We ran HSE06 on the O_{N}-Oᵢ associate in β-trisilicon tetranitride (lowest-energy structure taken separately for each charge) (remark: the supercell may bias an open shell's anisotropy; not checked against measurements) and found that its formation energy change ΔE_form of the defect in charge state 0 for a -1.5% hydrostatic change in cell volume is 70 meV, its formation energy change ΔE_form of the defect in charge state 0 for a +1.5% hydrostatic change in cell volume is -77 meV, its ΔE_form (-2% biaxial strain, (001) plane, q = 0) is 241 meV, its ΔE_form (+2% biaxial strain, (001) plane, q = 0) is -336 meV, its formation energy at -1% strain under [100] uniaxial stress relative to the unstrained crystal, charge state 0, energetically most favourable orientation is 35 meV and its formation energy at +1% strain under [100] uniaxial stress relative to the unstrained crystal, charge state 0, energetically most favourable orientation is -62 meV.
We ran r²SCAN+rVV10 on hydroxylated wurtzite ZnO(0001) with 5.6 bridging OH per nm², in which 3.7 OH per nm² have been swapped for F (1.08 nm² slab cell) (remark: from a provisional projection; the polar slab has an unscreened field) and found that its average Zn-O back-bond ICOHP before surface modification (bonds that stay intact, surface Zn that receives 1 added F) is -1.89 eV and its back-bond strength as mean ICOHP after modification, intact Zn–O bonds of surface Zn bonded to 1 added F is -1.91 eV.